Simulation summary

r2SCAN+rVV10 gives C₈H₁₆N₆S₂ in C2/c a V/N of 9.1 Å³ per atom.
r2SCAN + spin-orbit coupling predicts that ordered AgGaTe₁.₅Se₀.₅ in C2 has a depth of the split-off band below the valence-band maximum of 0.57 eV, a valence-band spin splitting Δ_v of 26 meV, an α (VB spin splitting) of 0.54 eV Å, a magnitude of the conduction-band spin splitting of 6 meV and a spin-splitting coefficient α_CB of 0.50 eV Å.